crystal & symmetry & method & result \\
\hline
CaHfNi4Si4 & P4/mmm & r2SCAN & bandgap calculated with spin–orbit coupling (SOC) 0.00 eV \\
CsRb$_{2}$GeF$_{7}$ & P4/mbm, no. 127 & HSE06 & theoretical bandgap energy 6.8 eV \\
HfNb2B6 & P6/mmm & r2SCAN & spectral width of the indefinite-permittivity range 0.00 eV; mean interband ε″ (800–2500 nm) 33 \\
AgAuBi & F-43m & r2SCAN & volume per atom 24 Å3/atom \\
Mg$_{6}$ZnSn & P4/mmm, no. 123 & r2SCAN & electric field gradient V$_{zz}$ at Zn -0.82 ×10²¹ V/m²; (V$_{xx}$ − V$_{yy}$)/V$_{zz}$ at the Zn site 0.00; unsigned quadrupole coupling constant (QCC) of Zn 2.43 MHz; highest zero-field quadrupole resonance frequency of the Zn nuclei 0.729 MHz; electric field gradient V$_{zz}$ at Sn 5.46 ×10²¹ V/m²; (V$_{xx}$ − V$_{yy}$)/V$_{zz}$ at the Sn site 0.00 \\
Y$_{3}$Te$_{2}$Se & C2/m, no. 12 & r²SCAN+rVV10 & electric field gradient V$_{zz}$ at Se -0.74 ×10²¹ V/m²; (V$_{xx}$ − V$_{yy}$)/V$_{zz}$ at the Se site 0.37 \\
Na$_{2}$CuSe$_{2}$ & Cmc2$_{1}$, no. 36 & r2SCAN & avg. Bader charge (Na) 0.85 e; avg. Bader charge (Cu) 0.41 e; avg. Bader charge (Se) -1.05 e \\
Ta$_{4}$Nb$_{3}$Zn & P4/mmm, no. 123 & r2SCAN & absorption cross section per unit volume of a small sphere in water from 400 to 700 nm 15 μm²/μm³; absorption cross section per unit volume of a small sphere in water from 700 to 1350 nm 4.1 μm²/μm³ \\
HgSnI$_{2}$ & R3m, no. 160 & r²SCAN+rVV10 & average atomic basin volume of mercury from Bader analysis 45.3 Å^3; average atomic basin volume of tin from Bader analysis 24.9 Å^3; average atomic basin volume of iodine from Bader analysis 45.1 Å^3 \\
C16H11N2OP & P-1 & r²SCAN+rVV10 & per-atom electron population of the occupied C(2p) states 2.9; centroid of the occupied C 2p PDOS (E$_{VBM}$ = 0) -4.41 eV; per-atom electron population of the occupied H(1s) states 0.7; centroid of the occupied H 1s PDOS (E$_{VBM}$ = 0) -5.40 eV; per-atom electron population of the occupied P(3p) states 1.9; centroid of the occupied P 3p PDOS (E$_{VBM}$ = 0) -5.05 eV \\
Rb3CeV2O8 & P-3m1 & r²SCAN+U shifted to the HSE06 gap & theoretical absorption onset relative to the band gap 2.97 eV; direct optical absorption onset E$_{onset}$ at 10 μm⁻¹ 5.92 eV; α at 589 nm (direct transitions only) 0.00 per μm; limiting efficiency of a 0.5-micrometre-thick solar cell based on the direct absorption spectrum 0.9 % \\
Zr$_{4}$ReZn$_{3}$ & P4/mmm, no. 123 & r2SCAN & heat of formation -0.3 eV per atom \\
GeV$_{2}$Br$_{6}$ & C2/m, no. 12 & r²SCAN+U+rVV10 & magnetization M 0.0 μB/atom \\
Ru$_{9}$Al$_{3}$B$_{8}$ & P$\bar{6}$2m, no. 189 & r2SCAN & heat of formation -0.5 eV per atom \\
K$_{5}$SnAs$_{3}$ & P2$_{1}$/c, no. 14 & HSE06 & theoretical smallest direct gap 1.30 eV; bandgap calculated with spin–orbit coupling (SOC) 1.26 eV; theoretical lowest direct energy gap with spin–orbit effects 1.26 eV \\
ordered RbYTe$_{1.5}$S$_{0.5}$ & P3m1, no. 156 & r²SCAN+rVV10 & in-plane (ab) hole effective mass 0.40 m₀ \\